Calculated properties

* gaseous GaMe2(PH3), name: dimethyl(phosphine)gallium: ωB97M-V//ωB97X-D3(BJ) RMS radius of the excess-electron orbital in the fragmented anion 2.3 Å